Computed values

formula & symmetry & theory & remark & ΔE$_{f}$ [eV per atom] \\
\hline
YGe$_{3}$ & I4/mmm & optB88-vdW & doubtful: it includes the strain energy of another functional's geometry & -0.34 \\